Simulation summary

gaseous Ta(NtBu)Br3⁺, doublet, cation of: tribromo(tert-butylimido)tantalum
functional: ωB97X-D3(BJ)
largest bromine–tantalum–nitrogen bond angle: 107 deg